Crystal  Space group  Functional  Lowest optical phonon at the zone centre (negative if imaginary) [cm⁻¹]
AlCu₂InO₄  P2/m, monoclinic  GGA-PBE  58.15